Formula	Case	Theory	Remark	Initial-state In 1s binding-energy shift (relative to its element's mean in the defect-free film) [eV]	Initial-state In 1s binding-energy shift (relative to the same atom without the defect) [eV]
underdense amorphous InGaZnO₄ of density 5.53 g/cm³	In atom (bonded to 5 O; to 6 O without the defect; 2.64 Å from the defect) at an O vacancy (charge +2; the missing O was bonded to 2 In, 1 Ga and 1 Zn; nearest metals Ga at 2.2 Å, In at 2.3 Å, In at 2.6 Å, Zn at 3.7 Å and Zn at 3.7 Å)	r2SCAN	not checked against measurements; a learned potential made the glass; includes a lasting rearrangement of the glass; without the cell's charged background, about 0.2 eV higher per unit of positive charge; with the core hole its sign may differ	-0.07	0.15